Computed values

α-cristobalite SiO2(101) surface with 4.9 single silanol groups per nm², band of the O-H stretch of hydrogen-bonded OH bonded to Hf and Si (one mode per cell) at the reacting site before the step O-HfCl3* + glycol → O-HfCl2(OCH2CH2OH)* + HCl (earlier: HfCl4 binds at O-H and loses Cl as HCl), cell area 1.6 nm² / r²SCAN+rVV10 (remark: such values missed their lab check in r2SCAN+rVV10) / harmonic frequency 3537 cm^-1 / harmonic wavenumber after deuteration (H → D) 2576 cm^-1
InGaZnO4 (amorphous, surface OH: 6.9 nm⁻²), band of the Ga-C stretch of CH3 bonded to Ga (one mode per cell) at the reacting site after the step O-GaMe2* + H2O → O-GaMe(OH)* + CH4 (earlier: GaMe3 binds at O-H and loses Me as CH4), cell area 1.2 nm² / PBEsol (remark: such values missed their lab check in r2SCAN+rVV10; one small patch, and a learned potential made the glass; the product may have lower forms) / harmonic frequency 586 cm^-1